## monoclinic ZrO2 (P21/c), La(Zr)–Ta(Zr) complex, charge -1, spin 1/2, about C1 symmetry, nucleus: O with 1 Ta at 2.04 Å and 2 Zr at 2.10 to 2.15 Å, 2.04 Å from the atom with the most spin
PBEsol on HSE06 geometries results
isotropic ¹⁷O hyperfine coupling a: 3.33 MHz
axial ¹⁷O hyperfine coupling b (A∥ = a + 2b): -2.17 MHz
quadrupole coupling eQVzz/h of ¹⁷O: -1.62 MHz
net spin on the atom (in its Voronoi cell): 0.028 electrons

## monoclinic HfO2 (P21/c), Si(Hf)–W(Hf) complex, charge -1, spin 1/2, about C1 symmetry, nucleus: O with 1 W at 2.06 Å and 2 Hf at 2.09 to 2.14 Å, 2.06 Å from the atom with the most spin
PBEsol on HSE06 geometries results
remark: may be spin-contaminated
isotropic ¹⁷O hyperfine coupling a: 49.2 MHz
axial ¹⁷O hyperfine coupling b (A∥ = a + 2b): 5.91 MHz
quadrupole coupling eQVzz/h of ¹⁷O: -1.94 MHz
net spin on the atom (in its Voronoi cell): 0.022 electrons

## theta-Al2O3 (C2/m), Ga on Al's site next to a vacancy of O, charge +1, spin 1/2, on the Al site with 4 O at a mean 1.77 Å and the O site with 3 Al at a mean 1.83 Å, about Cs symmetry, nucleus: O with 4 Al at 1.85 to 2.00 Å, 4.05 Å from the atom with the most spin
r2SCAN on HSE06 geometries results
remark: this charge is never the stable one; in a test radical the isotropic part was over 25% off the all-electron value
isotropic ¹⁷O hyperfine coupling a: -13.6 MHz
axial ¹⁷O hyperfine coupling b (A∥ = a + 2b): -2.64 MHz

## MgO, Ga(Mg)–V(Mg) complex, charge +2, spin 3/2, about C2v symmetry, nucleus: O with 6 Mg at 2.09 to 2.14 Å, 5.12 Å from the atom with the most spin, mean of 2 alike
HSE06 results
isotropic ¹⁷O hyperfine coupling a: -0.74 MHz
axial ¹⁷O hyperfine coupling b (A∥ = a + 2b): -1.86 MHz
quadrupole coupling eQVzz/h of ¹⁷O: -0.83 MHz
field-gradient asymmetry η: 0.31
net spin on the atom (in its Voronoi cell): 0.031 electrons
net s spin on the atom (in its PAW sphere): 0.001 electrons

## ordered Hf0.5Zr0.5O2 (Pc), F(O)–La(Zr) complex, polar orthorhombic phase, Hf and Zr in alternate (001) planes, charge +1, spin 1/2, on the O site with 2 Hf and 1 Zr at a mean 2.11 Å, about C1 symmetry, nucleus: O with 2 Zr at 2.03 to 2.18 Å and 1 Hf at 2.14 Å, 4.55 Å from the atom with the most spin
HSE06 results
remark: a lower, rearranged state exists
isotropic ¹⁷O hyperfine coupling a: -2.39 MHz
axial ¹⁷O hyperfine coupling b (A∥ = a + 2b): -2.97 MHz
quadrupole coupling eQVzz/h of ¹⁷O: 1.38 MHz
field-gradient asymmetry η: 0.86
net spin on the atom (in its Voronoi cell): 0.016 electrons
net p spin on the atom (in its PAW sphere): 0.014 electrons